(10-10)-oriented CdS2SeZn2 surface (space group P6_3mc), thickness t = 6.8 Å by HSE06 → theoretical smallest direct gap 2.802 eV
CaZrO3 (space group R-3), (0001) surface, 10.1 Å film by PBEsol → electron affinity 0.8 eV
IrInO4 (space group I41md), (110) surface, 4.6 Å film by PBEsol → surface energy 1.2 J/m²
YCu4AlGa (space group I-4m2) by r2SCAN (remark: doubtful) → refractive index at 589 nm 3.301, extinction coefficient at 589 nm 3.097
Cl4KTl (space group I4_1/a) by HSE06 → theoretical band gap 3.9 eV
La5AgSn2 (space group I4/mmm), Li substituting for Ag, 1 in 4 by HSE06 → density of states within about 0.4 eV of the Fermi level 0.874 states/eV per atom
Cl4CsI2KTe (space group I-4m2) by r2SCAN → theoretical band gap 1.9 eV
GeIrLaN (space group P4/nmm) by r2SCAN+SOC → formation energy -1.0 eV per atom